Calculated properties

crystal  case  theory  remark  energy per atom to break the cluster up completely into isolated adatoms on the surface [eV]  energy to remove one atom from the cluster as an isolated adatom [eV]  E_bind per atom, free-atom reference (positive = stable) [eV]  fragmentation energy into adsorbed clusters of 4 and 2 atoms [eV]  fragmentation energy into adsorbed clusters of 3 and 3 atoms [eV]
Mn_6 on NH-terminated TiN(111), NH filling every site of the next N layer  best structure from the search, no reaction with the substrate  RPBE  the same calculation in r2SCAN+rVV10 missed its lab check; a larger cell may hold a lower, longer shape; rests on an intact structure that is metastable against reacting with the surface; an idealized termination  0.17  0.64  1.71  0.12  0.33